First-principles data

ScCoIr2B2 in Cccm, +2% biaxial strain in the (010) plane, other dimensions held | DFT-r2SCAN | mean nearest-neighbour distance: 2.305 angstrom | d_min(Sc–first shell): 3.026 angstrom | maximum distance from Sc to its first-shell neighbors: 3.090 angstrom
CaHfGeO5 in C2/c, +3% biaxial strain in the (001) plane, other dimensions held | DFT-r2SCAN | mean nearest-neighbour distance: 1.895 angstrom | d_min(Ca–first shell): 2.274 angstrom | maximum distance from Ca to its first-shell neighbors: 2.737 angstrom